DFT results

| Compound | Symmetry | Case | Method | Remark | Result |
|---|---|---|---|---|---|
| non-crystalline Al2O3 layer over a non-crystalline SiO2 underlayer | - | O atom (bonded to 1 Si at 1.59 Å and 1 Al at 1.78 Å with an angle of 132°; 2.7 Å from the defect's centre; 1.3 Å into the amorphous SiO2 from the interface) at an O vacancy (charge 0; 1.2 Å into the amorphous Al2O3 from the interface) in a stack | HSE06 ΔSCF | atoms' shifts narrowly missed their lab check; one small model of the interface; includes this model's interface dipole | O 1s chemical shift from the average binding energy in the bulk-like region of the amorphous Al2O3 in the absence of the defect -1.14 eV |
| GeO2 on Ge(110) | - | O atom (bonded to 2 Ge at 1.74 to 1.79 Å with an angle of 132°; 0.1 Å into the amorphous GeO2 from the interface) in a stack | HSE06 ΔSCF | atoms' shifts narrowly missed their lab check; one small model of the interface | O 1s binding energy shift relative to the average inside the amorphous GeO2 -0.79 eV |
| bare, unpassivated (110) RuAl | - | O atom (bonded to C, and to Al and Ru of the surface) of intact adsorbed HCOOH, at a coverage of 1.00/nm² | r2SCAN ΔSCF on r2SCAN+rVV10 geometries | not checked against measurements; at best metastable, as a reacted form is lower | ΔBE(O 1s) vs. O bonded to C in HCOOH(g) (adsorbate-free surface work function Φ added) -2.76 eV; O 1s binding-energy shift excluding final-state relaxation, relative to O bound to C in gaseous HCOOH and aligned to the vacuum level by adding the adsorbate-free work function 1.53 eV; final-state relaxation contribution to the O 1s chemical shift from oxygen bonded to carbon in the free HCOOH molecule, vacuum-referenced by adding the adsorbate-free surface's work function -4.29 eV |
| amorphous InGaZnO4 with 6.9 OH per nm² | - | O atom (bonded to O, and to O of the surface) of intact adsorbed O3, coverage 0.86 per nm² | HSE06 ΔSCF on r2SCAN+rVV10 geometries | not checked against measurements; one small patch, and a learned potential made the glass; the surface is metastable, as it has a lower form; a bond of the surface opens; less sure, as electrons probably drifted into a level that the hole pulls down | O 1s XPS chemical shift referenced to the O-bonded O atom of gas-phase O3 -2.30 eV |
| HfO2/SiO2/Si0.75Ge0.25(001) (channel strained to Si) | - | O atom (bonded to 1 Si at 1.56 Å and 1 Hf at 2.01 Å with an angle of 126°; 0.1 Å into the amorphous HfO2 from the SiO2/HfO2 interface nearest the channel's upper face) in a stack | HSE06 ΔSCF | atoms' shifts narrowly missed their lab check; one small model of the interface; the alloy is an ordered stand-in; includes this model's interface dipole | O 1s core-electron binding-energy shift ΔEb against the interior average of the amorphous SiO2 on the top face of the channel -1.58 eV |
| TiN(001)/monoclinic HfO2(010)/TiN(001) capacitor with excess oxygen (3.7 atoms/nm²) | - | O atom (bonded to 3 Hf at 2.07 to 2.27 Å; 2.3 Å from the defect's centre; 4.7 Å into the monoclinic HfO2(010) from the electrode's outer plane) at an O vacancy (4.3 Å into the monoclinic HfO2(010) from the electrode's outer plane) in a stack | r2SCAN ΔSCF | atoms' shifts narrowly missed their lab check; one small model of the interface; includes a wider rearrangement of the stack | change in the same atom's O 1s binding energy on introducing the defect -0.04 eV |
| HfO2/GaAs(001) stack (Ga-terminated substrate) | - | O atom (bonded to 3 Hf at 1.99 to 2.25 Å; 1.5 Å into the amorphous HfO2 from the interface) in a stack | r2SCAN ΔSCF on HSE06 geometries | atoms' shifts narrowly missed their lab check; one small model of the interface | O 1s binding energy shift relative to the average inside the amorphous HfO2 -0.77 eV |
| Ga-Zn-O in the amorphous phase (Ga:Zn at. ratio 1:2) | - | O atom (neighbours Ga at 1.86 Å (which has 4 O), Ga at 1.91 Å (4 O), Zn at 2.05 Å (4 O), Zn at 2.05 Å (4 O); 3.43 Å from the defect) at an O vacancy (charge +2; the missing O was bonded to 1 Ga and 2 Zn; nearest metals Zn at 2.5 Å, Zn at 2.5 Å, Ga at 2.9 Å, Ga at 3.1 Å and Ga at 3.4 Å) | LAK ΔSCF on r2SCAN geometries | not checked against measurements; a learned potential made the glass; includes a lasting rearrangement of the glass; without the cell's charged background, about 0.2 eV higher per unit of positive charge | O 1s BE shift vs. mean O BE of the defect-free film 0.69 eV |
| amorphous mixed oxide of indium, gallium and zinc in the atomic proportions 5:1:3 | - | O atom (of a hydroxyl; neighbours In at 2.21 Å (which has 6 O), In at 2.33 Å (6 O), In at 2.44 Å (5 O); H at 1.005 Å; 1.01 Å from the defect) at interstitial H (charge +1; as a hydroxyl; nearest metals In at 2.5 Å, In at 2.6 Å, In at 2.7 Å, In at 2.7 Å and In at 3.0 Å) | HSE06 ΔSCF on r2SCAN geometries | a learned potential made the glass; without the cell's charged background, about 0.2 eV higher per unit of positive charge | O 1s BE shift vs. mean O BE of the defect-free film 1.60 eV |
| clean Si0.5Ge0.5(100)-p(2×2) with buckled dimers | - | O atom (bonded to H and C, and to Si of the surface) of intact adsorbed MeOH, at a coverage of 0.82/nm² | HSE06 ΔSCF on r2SCAN+rVV10 geometries | not checked against measurements; one random arrangement of the alloy; less sure, as electrons probably drifted into a level that the hole pulls down | O 1s BE shift from O bonded to H and C in methanol vapor 0.59 eV |
| glassy Ga2O3 | - | O atom (neighbours Ga at 1.84 Å (which has 4 O), Ga at 1.84 Å (4 O), Ga at 2.00 Å (5 O)), quenched structure 4, no defects | r2SCAN ΔSCF | not checked against measurements; a learned potential made the glass | O 1s BE shift vs. mean O BE of the defect-free film 0.13 eV |
| SiO2 on Si(001) (model 2) | - | O atom (bonded to 3 Si at 1.77 to 1.80 Å; 1.8 Å from the defect's centre; 0.1 Å into the amorphous SiO2 from the interface) at a Si dangling bond (backed by three O) (charge +1; 1.5 Å into the amorphous SiO2 from the interface) in a stack | r2SCAN ΔSCF on HSE06 geometries | atoms' shifts narrowly missed their lab check; one small model of the interface | change in the same atom's O 1s binding energy on introducing the defect 2.38 eV |
| HfZrO4 | Pc | Si on Hf's site next to interstitial O, polar orthorhombic phase, Hf and Zr in alternate (001) planes, charge +2, on the O site with 2 Hf at 2.13 to 2.25 Å and 2 Zr at 2.13 to 2.26 Å, atom: O with 1 O at 1.48 Å, 1 Hf at 2.06 Å and 1 Zr at 2.21 Å, part of the defect | HSE06 ΔSCF on r2SCAN geometries | such values missed their lab check | ΔEB(O 1s) relative to the perfect-crystal O site average 2.81 eV |
| dried non-crystalline SiO2 with strained, surface-exposed Si and free OH at an areal density of 1.4 nm⁻² | - | O atom (bonded to C, and to Si of the surface) of intact adsorbed acetylacetone (enol), at a coverage of 0.69/nm² | r2SCAN ΔSCF on r2SCAN+rVV10 geometries | not checked against measurements; one small patch, and a learned potential made the glass; the surface is metastable, as it has a lower form; at best metastable, as a reacted form is lower | ΔEB(O 1s) vs. C-bound O in Hacac(g) 1.60 eV; initial-state part of the O 1s shift (relative to O bonded to C in gaseous Hacac) 2.11 eV; final-state (screening) part of the O 1s shift (relative to O bonded to C in gaseous Hacac) -0.51 eV |
| Al2O3 on cation-terminated In0.5Ga0.5As(001) | - | O atom (bonded to 3 Al at 1.77 to 1.92 Å; 5.5 Å from the defect's centre; 5.2 Å into the amorphous Al2O3 from the interface) at an O vacancy (charge 0; 5.8 Å into the amorphous Al2O3 from the interface) in a stack | PBEsol ΔSCF on HSE06 geometries | atoms' shifts narrowly missed their lab check; one small model of the interface; the alloy is an ordered stand-in; not converged with the cell's size | change in the same atom's O 1s binding energy on introducing the defect 0.22 eV; initial-state component of the O 1s CLS vs. the same atom in the defect-free cell 0.19 eV |
| β-Si3N4 | P63/m | O_i-C_N associate, charge +1, on the N site with 3 Si at 1.73 Å, atom: O with 1 C at 1.24 Å and 1 Si at 1.62 Å, part of the defect | PBEsol ΔSCF on r2SCAN geometries | such values missed their lab check; less sure, as charge may have moved towards the hole | ΔEB(O 1s) relative to O_N (q = +1) -0.46 eV |